| Formula | Case | Theory | Remark | Bond length Ru-Ru (to the adsorbate) [Å] |
|---|---|---|---|---|
| bare RuAl(110) | surface Ru atom (bonded to 6 Al and 4 Ru, and to 3 C and Ru of the adsorbate; 0.4 Å above the adsorbate-free surface's top heavy atom) beside intact adsorbed Ru(EtCp)2, coverage 1.00 per nm² | r²SCAN+rVV10 | partly dissociated, with a bond stretched by over 18%; at best metastable, as a reacted form is lower | 3.04 |